Calculations on V_O in TaN(001)/a-HfO₂/TaN(001) with 4.8×10¹⁴ cm⁻² extra O (interface 2, a-HfO₂ side, 6.1 Å from the electrode's surface plane, site bonded to 3 Hf, 8.0×10¹³ /cm²) with DFT-HSE06 (remark: one site in one model) yield a charge state at the electrode Fermi level of 2 e, a number of electrons the electrode gains from the defect, from Bader analysis of 1.02 and a closest Hf-Hf approach across the vacancy of 3.36 Å.

Calculations on N on O's site in a stack of amorphous Ta2O5 between TiN(001) electrodes with 5.2 more O per nm² (9.9 Å from the electrode's outer plane at interface 1, in the amorphous Ta2O5, at a site bonded to 2 Ta, 8.6×10¹³ per cm²) with LAK (remark: one site in one model) yield a charge state at the electrode Fermi level of -1 e, a number of electrons the electrode gains from the defect, from Bader analysis of -0.31 and a q_B(N), the net Bader charge of -1.46 e.

With DFT-HSE06, we obtain for the O vacancy in Mo(110)/m-HfO₂(010)/Mo(110) (in monoclinic HfO₂, 8.7 Å from the outermost electrode layer at interface 1, site with 3 Hf nearest neighbours, areal density 9.4×10¹³ cm⁻²) (remark: one site in one model) a charge state at the electrode Fermi level of 0.00 e, a number of electrons the electrode gains from the defect, from Bader analysis of 0.00 and a closest Hf-Hf approach across the vacancy of 3.28 Å.

Calculations on oxygen interstitial in an amorphous Al₂O₃ capacitor stack with TaN(001) electrodes and 4.8 additional O atoms per nm² (8.8 Å from the outer electrode plane, interface 2, amorphous Al₂O₃ region, 8.0×10¹³ per cm²) with DFT-HSE06 (remark: one site in one model) yield a charge state at the electrode Fermi level of -2 e, a number of electrons the electrode gains from the defect, from Bader analysis of -0.78, a nearest-neighbour distance of the O atom (O–Al) of 1.8 Å and a q_B(O), the net Bader charge of -1.72 e.

With DFT-HSE06, we obtain for interstitial O in a stack of monoclinic ZrO₂(010) sandwiched between TiN(001) electrodes (m-ZrO₂, interface 2, distance to outer electrode plane 9.2 Å, defect density 9.2×10¹³/cm²) (remark: one site in one model; the defect moves or rebonds away from this site) a charge state at the electrode Fermi level of -2 e, a number of electrons the electrode gains from the defect, from Bader analysis of -0.82, a nearest-neighbour distance of the O atom (O–Zr) of 2.01 Å and a q_B(O), the net Bader charge of -1.33 e.

Calculations on interstitial oxygen in an amorphous HfO₂ stack between Ti₃AlC(001) electrodes (9.1 Å from the outer electrode plane, interface 1, amorphous HfO₂ region, 7.2×10¹³ per cm²) with LAK (remark: one site in one model) yield a charge state at the electrode Fermi level of -2 e, a number of electrons the electrode gains from the defect, from Bader analysis of -0.28 and a q_B(O), the net Bader charge of -1.30 e.

Calculations on oxygen vacancy in TiN(001)/monoclinic HfO₂(010)/TiN(001) capacitor stack with 3.7 nm⁻² of additional oxygen (in monoclinic HfO₂, 6.7 Å from the outermost electrode layer at interface 1, site with 3 Hf nearest neighbours, areal density 9.4×10¹³ cm⁻²) with DFT-r2SCAN (remark: one site in one model) yield a charge state at the electrode Fermi level of 2 e, a number of electrons the electrode gains from the defect, from Bader analysis of 1.05 and a closest Hf-Hf approach across the vacancy of 3.78 Å.

Calculations on an O vacancy in a stack of amorphous Al2O3 between W(110) electrodes (7.2 Å from the electrode's outer plane at interface 1, in the amorphous Al2O3, at a site bonded to 3 Al, 8.8×10¹³ per cm²) with LAK (remark: one site in one model) yield a charge state at the electrode Fermi level of 0.00 e.